compound  space group  theory  result
Mn3Nb  R-3m, No. 166  r²SCAN  mean Bader basin volume (Nb) 16.6 Å³; mean Bader basin volume (Mn) 13.8 Å³
NiK2Cl6  Fm-3m, No. 225  r2SCAN+U+rVV10  mean Bader basin volume (K) 20.0 Å³; mean Bader basin volume (Ni) 8.2 Å³; mean Bader basin volume (Cl) 27.2 Å³
CuRh4Ca2As3  P-4m2, No. 115  r²SCAN  mean Bader basin volume (Ca) 13.1 Å³; mean Bader basin volume (Rh) 19.5 Å³; mean Bader basin volume (Cu) 13.5 Å³; mean Bader basin volume (As) 18.7 Å³
Ni3ScSr2As4  P-4m2, No. 115  r²SCAN  mean Bader basin volume (Sr) 17.7 Å³; mean Bader basin volume (Sc) 11.6 Å³; mean Bader basin volume (Ni) 15.3 Å³; mean Bader basin volume (As) 23.7 Å³
Sc3TiTa3N8  R-3m  r²SCAN  mean Bader basin volume (Sc) 8.7 Å³; mean Bader basin volume (Ti) 7.2 Å³; mean Bader basin volume (Ta) 10.5 Å³; mean Bader basin volume (N) 12.8 Å³
Mg4Ga5Sn  P4/mmm  r²SCAN  mean Bader basin volume (Mg) 6.8 Å³; mean Bader basin volume (Ga) 28.7 Å³; mean Bader basin volume (Sn) 23.9 Å³
PbAg4Cl6  Cm, No. 8  r2SCAN+rVV10  mean Bader basin volume (Ag) 19.3 Å³; mean Bader basin volume (Pb) 23.9 Å³; mean Bader basin volume (Cl) 25.2 Å³
PaCe6O12  R-3, No. 148  r2SCAN+U  mean Bader basin volume (Ce) 17.7 Å³; mean Bader basin volume (Pa) 16.3 Å³; mean Bader basin volume (O) 15.1 Å³
Cu2O2F  C2/c, No. 15  r²SCAN  mean Bader basin volume (Cu) 9.4 Å³; mean Bader basin volume (O) 12.1 Å³; mean Bader basin volume (F) 12.1 Å³
CsH2ClF8  P-1, No. 2  r²SCAN  mean Bader basin volume (Cs) 35.8 Å³; mean Bader basin volume (H) 1.2 Å³; mean Bader basin volume (Cl) 7.6 Å³; mean Bader basin volume (F) 16.7 Å³
Sn2Pd8S  Immm, No. 71  r²SCAN  mean Bader basin volume (Pd) 16.4 Å³; mean Bader basin volume (Sn) 15.8 Å³; mean Bader basin volume (S) 13.6 Å³
PuKTeCl2  Cmcm, No. 63  r2SCAN+rVV10  mean Bader basin volume (K) 21.1 Å³; mean Bader basin volume (Pu) 22.1 Å³; mean Bader basin volume (Te) 47.1 Å³; mean Bader basin volume (Cl) 34.3 Å³